Neutral V(Se) in sodium niobium selenide (Na3NbSe4) in I-43m (32-atom simulation cell, with respect to the elemental phases) was studied in vdW-DF2 (remark: doubtful: it includes the strain energy of another functional's geometry), where its formation energy equals 3.3 eV.
Neutral Zn(i) in intermetallic YCo2Zn in R3m (32-atom simulation cell, with respect to the elemental phases) was studied in SevenNet-l3i5 (machine-learned potential), where its formation energy equals 0.8 eV.